{"formula": "interface-adjacent O interstitial in the Al2O3/Al0.25Ga0.75N(0001) heterostructure", "case": "5.9 Å into the Al0.25Ga0.75N from interface 1, the Ga face, (0001), of Al0.25Ga0.75N against Al2O3, bonded to 1 Al + 3 Ga at charge +2, bonded to 1 Al + 2 Ga at charge -2", "xc": "HSE", "remark": "one site in one model; the defect moves or rebonds away from this site; this method missed its lab check", "isotropic N-14 hyperfine coupling of the atom with the most spin (charge state +2) [MHz]": 14.9}
{"formula": "N vacancy near the interface of a Si3N4 layer on the polar faces of GaN", "case": "3.7 Å inside the a-Si3N4 layer, measured from interface 2 with the N-face (000-1) of GaN, site bonded to 3 Si atoms", "xc": "HSE", "remark": "one site in one model; the carrier is trapped on other atoms nearby; this method missed its lab check", "isotropic N-14 hyperfine coupling of the atom with the most spin (charge state 0) [MHz]": 27.5}